DFT results

Within r²SCAN, Al replacing Ru at the Σ9 (221) symmetric tilt boundary about [11̄0] in CsCl-type RuAl (in place of an ruthenium atom 1.3 Å from the boundary plane, one antisite atom per 0.80 nm²) (remark: not checked against measurements) is found to have an energy change on moving the solute from a substitutional site in bulk RuAl to the segregation site of -0.83 eV.